First-principles data

Crystal & Space group & Case & Theory & Result \\
\hline
HfZrGeTiO8 & I-4 & - & r²SCAN & atomic volume 10.3 Å3/atom \\
ordered CdSe0.5Te0.5 & R3m & - & HSE06@PBE & calculated bandgap 0.79 eV \\
Ta5AuS & F-43m & - & MACE-MPA-0 (machine-learned potential) & enthalpy of formation -0.34 eV/atom \\
WS2 (tungsten disulfide) & - & two-dimensional (2D) nanosheet & PBE & electron affinity (EA) 3.70 eV \\